[r2SCAN] diffusion of the N vacancy along the Σ7 (21-30) twin boundary in WC-type TaN (remark: not checked against measurements): segregation energy referenced to the identical defect in bulk TaN (negative values favor segregation) = -2.96 eV